{"formula": "reaction CH2C(O)CC(C)O* + O* → CHC(O)CC(C)O* + OH* on the Mo(321) surface", "xc": "RPBE//rev-vdW-DF2", "remark": "not checked against measurements", "reaction energy (each species adsorbed separately) [eV]": 0.04}
{"formula": "reaction RuO(tmm)* → RuO* + tmm* on Ru(10-11)", "case": "tmm: trimethylenemethane", "xc": "r2SCAN+rVV10//rev-vdW-DF2", "remark": "this method puts whole depositions too far uphill", "reaction energy (each species adsorbed separately) [eV]": 0.10}
{"formula": "elementary step TiCl4* + SiI3* → TiCl3* + SiClI3* on Si-terminated C54-TiSi2(111)", "xc": "optB88-vdW//rev-vdW-DF2", "remark": "this method puts whole depositions too far uphill", "reaction energy (each species adsorbed separately) [eV]": 0.80}
{"formula": "AlF3* → AlF2* + F* on Rh(211)", "xc": "r2SCAN+rVV10//rev-vdW-DF2", "remark": "this method puts whole depositions too far uphill; the slab's lower magnetic state isn't used", "reaction energy (each species adsorbed separately) [eV]": 0.59}
{"formula": "amorphous SiO2 with 4.1×10¹⁴ OH/cm²", "case": "reaction O-H* + MoO2Cl2 → O-MoO2Cl* + HCl at a full inhibitor layer of butanoic acid (bound by nPrCOOH + OH* → C4H7O2* + H2O; 3.4 per nm²), 1.45 nm² cell", "xc": "optB88-vdW//r2SCAN+rVV10", "remark": "not checked against measurements; one patch of a glass that a learned potential made; the separated products may be too high; the slab has a lower form", "reaction energy (from the separated reactants to the separated products) [eV]": 0.62}
{"formula": "dissociation of adsorbed (CH3)3CNH into adsorbed (CH3)3CN and H on Mo/N-terminated β-Mo2N(001)", "xc": "RPBE//rev-vdW-DF2", "remark": "not checked against measurements", "reaction energy (each species adsorbed separately) [eV]": -0.23}
{"formula": "otherwise adsorbate-free Si(001)-(2×1)", "case": "reaction Br* + H* → HBr(g) (recombinative desorption) at neighbouring atoms of two dimers in one row (Si-Br and Si-H), 2.36 nm² cell", "xc": "RPBE//r2SCAN+rVV10", "remark": "not checked against measurements; the reference surface relaxed to a lower form", "reaction energy (to the separated products) [eV]": 2.07}
{"formula": "decomposition of chemisorbed or physisorbed SiHF2 to surface-bound SiHF and F on Ni/Si-terminated NiSi(111)", "xc": "rev-vdW-DF2", "remark": "not checked against measurements", "reaction energy (each species adsorbed separately) [eV]": -0.39}
{"formula": "decomposition of chemisorbed or physisorbed CH3NC(CH3)NCH2 to surface-bound CH3NC(CH3)NCH and H on Al/Co-terminated CoAl(110)", "xc": "r2SCAN+rVV10//rev-vdW-DF2", "remark": "not checked against measurements; the slab's lower magnetic state isn't used", "reaction energy (each species adsorbed separately) [eV]": -0.44}
{"formula": "clean (001) surface of silicon with 2×1 periodicity", "case": "reaction AsH3(g) → AsH2* + H* (dissociative adsorption) at the two atoms of one dimer (bare Ge and bare Ge), 2.36 nm² cell", "xc": "HSE06-D3(BJ)//r2SCAN+rVV10", "remark": "not checked against measurements", "reaction energy (from the separated reactants to the product) [eV]": -1.95}
{"formula": "the reaction Al(Me-amd)* → Al* + Me-amd* on Ir(111)", "case": "Me-amd: N,N'-dimethylacetamidinate", "xc": "optB88-vdW//rev-vdW-DF2", "remark": "this method puts whole depositions too far uphill", "reaction energy (each species adsorbed separately) [eV]": 0.51}
{"formula": "amorphous HfO2 with 6.7 OH per nm²", "case": "reaction ethanedithiol → C2H5S2* + H* (by S-H scission; ethanedithiol = 1,2-ethanedithiol), 1.19 nm² cell", "xc": "r2SCAN+rVV10", "remark": "not checked against measurements; one patch of a glass that a learned potential made", "reaction energy (from the separated reactants to the adsorbed products) [eV]": -0.93}